crystal	symmetry	system	theory	remark	result	expt.
olivine-type Ca2GeO4	-	diffusion of interstitial Ca, ion charge: 2, path: the easiest	HSE06 on a learned potential's paths	-	migration barrier Em 0.44 eV	-
BiO2	Pnna	(010) surface, ending in half a plane of Bi over O	DFT (r2SCAN)	-	surface formation energy 0.69 J m-2	-
Ba2(BO3)Br	P-3m1	K dopant on a Ba site, Wyckoff 2d, x = 1/3, y = 2/3, z = 0.7	r²SCAN with HSE06 band edges	further charges may be stable	no. of unpaired electrons for defect charge 0 1; no. of unpaired electrons for defect charge -1 0.00	-
Cd2Ge2As3P	C2	C dopant on an As site, Wyckoff 4c, x = 0.25, y = 0.26, z = 0.72, in the chemical potential limit that most favors the defect	r²SCAN+rVV10 with HSE06 band edges	-	formation energy in the 0 charge state with the Fermi level at the valence band maximum 2.78 eV; formation energy in the -1 charge state with the Fermi level at the valence band maximum 2.79 eV	-
(100) NpH2 surface	Fm-3m	half a layer of H termination above Np	DFT (r2SCAN)	-	sphere-integrated magnetic moment of the topmost neptunium atoms 3.47 μB	-
PaS2I	Pmmn	-	r²SCAN+rVV10	-	volume per atom 29.8 Å3/atom	-
(110) KH2PO2 surface	C2/c	H termination above HPO	DFT (r2SCAN)	-	outward shift δz of outer H atoms with respect to mid-slab 0.12 angstrom	-
rock-salt ScSe	Fm-3m	(111) surface, ending in half a plane of Se over Sc	DFT (r2SCAN)	-	E_vac − EF 4.47 eV	-
(001) Nb2Ir2InSb surface	I-42d	2 Ir termination above Nb2InSb, from the bulk band edges	hybrid DFT (HSE06)	-	E_vac − E_CBM 3.92 eV	-
(10-2) CaP7 surface	P21/c	CaP termination above 2 P	DFT (r2SCAN)	-	outward shift δz of outer Ca atoms with respect to mid-slab -0.29 angstrom; outward shift δz of outer P atoms with respect to mid-slab -0.02 angstrom	-
ordered Mg0.5Zn0.5Se	Pmc21	Li dopant on a Mg site, at the allowed chemical potentials that minimize its formation energy	r²SCAN+rVV10 with HSE06 band edges	further charges may be stable	ΔHf (EF = E_VBM + Eg/2) 0.08 eV	-
C12H8Ca2O6	P21/c	(011) surface, ending in HO (out of CHO) over H (out of CH), Ca, O, HO, H and O, from the bulk band edges	hybrid DFT (HSE06)	-	E_vac − E_CBM 2.72 eV	-
TaMoC	P4/nmm	(110) surface, ending in TaMoC over TaMoC	DFT (r2SCAN)	-	mean tensile surface stress (τ11 + τ22)/2 3.2 N/m	-
(001) Sr3AlSb3 surface	Cmce	Sr termination above 2 Sr, from the bulk band edges	hybrid DFT (HSE06)	-	ionization energy 3.74 eV	-
gasparite-(La) (LaAsO4)	-	(011) surface plane, O termination above O and LaAs, from the bulk band edges	DFT (r2SCAN)	-	ionization energy 7.62 eV	-
Na2Ga2GeO6	C2/m	Mg dopant on a Na site, at the allowed chemical potentials that minimize its formation energy	r²SCAN with HSE06 band edges	further charges may be stable	ΔHf (EF = E_VBM + Eg/2) 0.62 eV	-
MnSiO3	P21/c	neutral Mn vacancy, site 4e at 0.25 0.01 0.48, Mn-rich	r²SCAN+U	-	ΔEf 4.01 eV	-
(0001) YbZn2As2 surface	P-3m1	Zn termination above As	DFT (r2SCAN)	-	E_vac − EF 3.62 eV	-
(101) V3(P2S6)2 surface	C2	half a layer of S termination above 2 P, half a layer of S and V3S8	r²SCAN+rVV10	-	outward shift δz of outer S atoms with respect to mid-slab -0.33 angstrom	-
(110) Fe2GeO4 surface	I41/a	Ge termination above Fe2O4, from the bulk band edges	r²SCAN+U	-	E_vac − E_CBM 2.74 eV	-
(111) antiperovskite Sr3PbO surface	Pm-3m	half a layer of O termination above Sr3Pb	r²SCAN+rVV10	-	surface formation energy 1.05 J m-2	-
Na3Bi	P-3c1	Na vacancy, site 12g at 0.02 0.35 0.42	r²SCAN+rVV10 with HSE06 band edges	-	E(0/−) - E_VBM 0.07 eV; E_CBM - E(0/−) 0.16 eV	-
Ag2CdSnS4	Pc	In dopant on a Cd site	DD-RSH-CAM	-	E(+/0) - E_VBM 2.05 eV; E_CBM - E(+/0) 0.02 eV	-
TiW7	P4/mmm	dilute Ga dopant	DFT (r2SCAN)	it replaces W	dissolution enthalpy under solute-saturated conditions 1.51 eV; volume change of the host lattice -0.3 Å³ per solute atom	-
KSi2P3	C2/c	Ba dopant on a K site, Wyckoff position 8f (0.17, 0.44, 0.43)	hybrid DFT (HSE06)	further charges may be stable	E(+/0) - E_VBM 1.64 eV; E_CBM - E(+/0) 0.04 eV	-
In2MoO6	P42/mnm	O vacancy, 4f position, fractional coordinates 0.28, 0.28, 0, optimal growth conditions for forming this defect	r²SCAN with HSE06 band edges	further charges may be stable	ΔHf (EF = E_VBM + Eg/2) -1.42 eV	-
brannerite-type MnV2O6	C2/m	(001) surface, ending in O over V, from the bulk band edges	r²SCAN+U	-	ionization energy 5.77 eV	-
tungstenite (WS2)	P63/mmc	Nb–vacancy complex (Nb(W)–V(W))	hybrid DFT (HSE06)	Nb_W–v_W(-3) may not be converged	binding energy of the complex (isolated defects minus complex) for Nb(W)^{-} + V(W)^{2-} ⇌ (Nb(W)-V(W))^{3-} -0.68 eV	-
diamond-cubic Ge	Fd-3m	Al on Ge's site next to P on Ge's site	hybrid DFT (HSE06)	-	total magnetisation (charge state 0) 0 μB	-
NiTe2	Pa-3	-	DFT (r2SCAN)	-	absolute local spin moment on Ni including SOC 0.82 μB	-
Ca5P3F	P63/mcm	(10-10) surface, ending in P over Ca, from the bulk band edges	DFT (r2SCAN)	-	E_vac − E_CBM 2.99 eV	-
(110) MgO surface	Fm-3m	MgO termination above MgO, from the bulk band edges	DFT (r2SCAN)	-	E_vac − E_CBM 0.11 eV	MgO (rocksalt, Fm-3m): electron affinity = 0.85 eV (300 K)